{"compound": "Pb2La2SO3Cl2", "space_group": "Pm", "method": "r2SCAN", "me* [mₑ]": 0.75}
{"compound": "PtPdSr2H8", "space_group": "C2/m", "method": "PBEsol", "me* [mₑ]": 0.29}
{"compound": "Ga2InAg3S6", "space_group": "C2/m", "method": "r2SCAN+D3(BJ)-ATM", "me* [mₑ]": 0.19}
{"compound": "Al5AgSe8", "space_group": "F-43m", "method": "SCAN+rVV10", "me* [mₑ]": 0.14}
{"compound": "Ca2BiTaO6", "space_group": "R-3", "method": "r2SCAN+D3(BJ)-ATM", "me* [mₑ]": 0.85}
{"compound": "BaLi4N2", "space_group": "I41/amd", "method": "PBEsol+D3", "me* [mₑ]": 0.29}
{"compound": "SnZrRaBaO6", "space_group": "F-43m", "method": "PBEsol", "me* [mₑ]": 0.46}
{"compound": "Cu2Ga2Se2TeS", "space_group": "C2", "method": "r2SCAN", "me* [mₑ]": 0.10}
{"compound": "Cu3TlO2", "space_group": "P2", "method": "r2SCAN", "me* [mₑ]": 0.16}
{"compound": "In2B2O4SeS", "space_group": "Cm", "method": "LDA", "me* [mₑ]": 0.35}
{"compound": "Ag3RbTe2", "space_group": "P-3m1", "method": "r2SCAN+D4", "me* [mₑ]": 0.64}
{"compound": "Cu2GeO3", "space_group": "Cc", "method": "r2SCAN", "me* [mₑ]": 0.70}
{"compound": "Ba4PbTe5", "space_group": "I4/mmm", "method": "r2SCAN", "me* [mₑ]": 0.22}
{"compound": "LuLaS2F2", "space_group": "C2/m", "method": "WC", "me* [mₑ]": 0.45}
{"compound": "Ca4N2HCl", "space_group": "R-3m", "method": "HSE06", "me* [mₑ]": 0.81}
{"compound": "AgK3Rb2O2Te", "space_group": "Pmm2", "method": "AK13", "remark": "doubtful", "me* [mₑ]": 2.80}
{"compound": "SnCoCl4F2", "space_group": "P-1", "method": "r2SCAN", "remark": "doubtful", "me* [mₑ]": 3.66}
{"compound": "ordered In0.25Ga0.75P0.5Sb0.5", "space_group": "C2", "method": "r2SCAN+SOC", "me* [mₑ]": 0.06}
{"compound": "BiRbSe2", "space_group": "R-3m", "method": "r2SCAN", "me* [mₑ]": 0.20}
{"compound": "Mg2CaTe3", "space_group": "Immm", "method": "r2SCAN", "me* [mₑ]": 0.37}
{"compound": "ordered Al0.8Ga0.2N", "space_group": "R-3m", "method": "PBEsol", "me* [mₑ]": 0.42}
{"compound": "SnGeO3", "space_group": "R3", "method": "LDA", "me* [mₑ]": 1.13}
{"compound": "Y2TeSeF2", "space_group": "C2/m", "method": "r2SCAN+D3(BJ)-ATM", "remark": "doubtful", "me* [mₑ]": 0.50}
{"compound": "MgLiN3O6", "space_group": "R3m", "method": "r2SCAN", "me* [mₑ]": 2.75}
{"compound": "RuCa2H6", "space_group": "Fm-3m", "system": "on the lattice of Sr2RuH6", "method": "WC", "me* [mₑ]": 0.71}
{"compound": "KNaYScS4", "space_group": "P2/m", "method": "r2SCAN", "remark": "doubtful", "me* [mₑ]": 0.72}
{"compound": "AgLi3Sr4As4", "space_group": "Imm2", "method": "r2SCAN", "remark": "doubtful", "me* [mₑ]": 0.40}
{"compound": "AgH2N", "space_group": "P-421m", "method": "MVS", "me* [mₑ]": 0.21}
{"compound": "AuK4HCl2", "space_group": "P2/m", "method": "mTASK", "me* [mₑ]": 0.78}
{"compound": "Mg3Zn3S4Se2", "space_group": "P3m1", "method": "PBEsol", "me* [mₑ]": 0.18}
{"compound": "ordered LaOBr0.25Cl0.25I0.5", "space_group": "I4mm", "method": "PBEsol", "remark": "doubtful: it relaxed to a cell whose proportions differ from the given one's by over 8%", "me* [mₑ]": 0.77}
{"compound": "GaCuSTe", "space_group": "I212121", "method": "PBEsol", "remark": "doubtful: the gap is so narrow that the bands may be inverted", "me* [mₑ]": 0.06}